Simulation summary

crystal  space group  case  theory  remark  result
InGaPSb  R3m  +2.25% uniaxial strain along [0001]  PBE+D3(BJ)  -  DOS near E_F (about ±0.2 eV) 0.172 states/eV per atom; average v_F 3.945 10⁵ m/s
Ba2SbNbO6  P4/mmm  -  DFT (PBE)  doubtful  DOS near E_F (about ±0.2 eV) 0.158 states/eV per atom
NiCuIn  P3m1  -  LAK  -  DOS near E_F (about ±0.2 eV) 0.442 states/eV per atom
AlBiFe2O6  C2/m  on the lattice of ScBiFe2O6  DFT (r2SCAN)  -  DOS near E_F (about ±0.2 eV) 0.344 states/eV per atom; spin polarisation near the Fermi level -20.05 %; largest local spin magnetic moment μ_spin 3.414 Bohr magnetons